Calculated properties

rev-vdW-DF2 gives Al/Ru-terminated RuAl(110) with one Al atom 2.1 Å below the surface replaced by Nb (remark: this method missed its lab check on pure metals) a substitution energy (Nb taken from solid Nb, Al returned to solid Al) of -0.24 eV and a segregation energy (from the like site 4.2 Å deep, negative if this site is favored) of -0.06 eV.
RPBE on rescaled rev-vdW-DF2 geometries gives Nb substituting for one Ir atom 2.2 Å beneath the stepped Ir(211) surface (remark: the same calculation in rev-vdW-DF2 missed its lab check on pure metals) a substitution energy (Nb taken from solid Nb, Ir returned to solid Ir) of -2.26 eV and a segregation energy (from the like site 4.6 Å deep, negative if this site is favored) of -0.46 eV.
PBEsol on r2SCAN geometries gives Si_Ru in a-Ru46W28N26 (averaged over sites) (remark: not checked against measurements; a learned potential made the glass; only 2 sites gave a value) a substitution energy (against bulk Si and bulk Ru) of -1.07 eV.
RPBE on rescaled rev-vdW-DF2 geometries predicts that Ge in place of one Ti atom 4.5 Å below the Ti(0001) surface (remark: the same calculation in rev-vdW-DF2 missed its lab check on pure metals; magnetic, but relaxed without spin) has a substitution energy (Ge taken from solid Ge, Ti returned to solid Ti) of -1.39 eV.